crystal  space group  system  experiment  functional  remark  result
Ir1 Rb1 Te2(11-20) surface  R-3m  t_film = 6.2 Å  -  r2SCAN  -  work function 3.31 eV
Mg3 Rh4 V1(10-10) surface  R-3m  t_film = 3.7 Å  -  HSE06  doubtful: it includes the strain energy of another functional's geometry  surface energy 1.96 J/m²
Mo1 Ta7(11-20) surface  R-3m  t_film = 11.5 Å  -  rev-vdW-DF2  -  work function 5.05 eV
Cu1 K1 Se1(11-20) surface  P63/mmc  t_film = 4.1 Å  -  HSE06  -  mean distance to the nearest neighbour 2.542 Å; distance between the film's outermost nuclei 3.033 Å; shortest distance between two atoms 2.258 Å
Pd2Au2AgCu2  C2/m  (001) surface, 5.9 Å film  -  EAM (force field)  -  surface energy 1.59 J/m²
tetragonal FeSi2  -  Ru_Fe center, substituted fraction x = 1/8  -  PBEsol+DMFT  -  largest lasting moment of a d shell in the paramagnet 0.238 μB; largest instantaneous moment of a d shell 1.581 μB
Mg1 Sc5 Se6  C2/m  -  -  HSE06  -  density of states within about 0.4 eV of the Fermi level 0.429 states/eV per atom
chalcopyrite AgInTe2  -  Hf_Ag center, substituted fraction x = 1/10  -  r2SCAN+D3(BJ)  doubtful: the moment doesn't fit the electron count, so bands are partly filled on this k-mesh  net spin moment of the cell 2.25 μB; largest spin moment on one atom 0.808 μB
Al2 Cu3 Hf2 Ni1(11-20) surface  P3m1  t_film = 10.4 Å  -  r2SCAN+rVV10  -  density of states within about 0.2 eV of the Fermi level 0.536 states/eV per atom
K2PbSnAs2  P3m1  (11-20) surface, 6.3 Å film  -  HSE06  -  surface energy 0.36 J/m²
LaIrGe2Si  I4mm  neutral Si-on-Ge antisite, 25-atom cell  -  r2SCAN+D3(BJ)  -  density of states within about 0.4 eV of the Fermi level 0.300 states/eV per atom
Sb1 Sc4 Te3(100) surface  I4/mmm  t_film = 5.8 Å  -  LDA  doubtful  density of states within about 0.2 eV of the Fermi level 0.710 states/eV per atom
In2 S8 Zn5  I-4m2  Cd_Zn center (site 2 of 2), substituted fraction x = 1/10  undoped In2 S8 Zn5 (hexagonal): band gap 2.84 eV  PBEsol  -  calculated widest gap near the Fermi level 1.437 eV; calculated gap between filled and empty levels 1.437 eV
Au1 Cr1 Te2(11-20) surface  R-3m  t_film = 5.9 Å  -  HSE06  -  net moment 0.75 μB per atom
palmierite-type Ba3V2O8  -  Zr_Ba center (6-fold site), x_Zr = 8.33%  -  PBEsol  -  net spin moment of the cell 2 μB
orthorhombic Cu3AsS4  -  Bi_As center, substituted fraction x = 1/4  -  PBEsol  -  density of states within about 0.4 eV of the Fermi level 0.379 states/eV per atom
Cd3 Ga2 In1 Zr10  Fmm2  -  -  PBEsol  -  volume 20.7 Å³ per atom
monoclinic EuI2(010) surface  -  t_film = 8.1 Å  -  HISS  -  electron affinity 1.64 eV
As4 Cd1 Si2 Zn1  I-4  -  -  PBEsol  -  energy of formation -0.12 eV per atom
Hf8Ni4AsP3  Cm  -  -  PBEsol+DMFT  -  largest lasting moment of a d shell in the paramagnet 0.067 μB; largest instantaneous moment of a d shell 1.052 μB; mass enhancement of the quasiparticles 1.074
FrGaP  Immm  (100) surface, 3.9 Å film  -  HSE06  doubtful: it includes the strain energy of another functional's geometry  surface energy 0.43 J/m²
Mo1 P2  Cmc21  Pd_Mo center, substituted fraction x = 1/12  -  r2SCAN  -  density of states within about 0.4 eV of the Fermi level 0.209 states/eV per atom
MnPbTeO6  P312  (11-20) surface, 10.2 Å film  -  WC  not the ground state  largest spin moment on one atom 2.604 μB
pyrite-type PbO2  -  Ru_Pb center, substituted fraction x = 1/8  -  r2SCAN  doubtful: the moment doesn't fit the electron count, so bands are partly filled on this k-mesh  calculated gap between filled and empty levels 0.000 eV